{"formula": "low-density amorphous InGaZnO4 (4.75 g/cm³)", "case": "O atom (neighbours In at 2.11 Å (which has 5 O), In at 2.14 Å (5 O), In at 2.26 Å (5 O)), defect-free quenched configuration #1, spectral broadening 1 eV, measured ZnO peak used as the energy calibration standard", "xc": "r2SCAN with a full core hole", "remark": "not checked against measurements; a learned potential made the glass", "O K-edge XAS peak cross-section (1st of 3 peaks) [Mb]": 1.12, "X-ray absorption cross-section σ at the 2nd of 3 O K-edge peaks [Mb]": 0.67, "O K-edge XANES peak cross-section (peak 3 of 3) [Mb]": 0.69}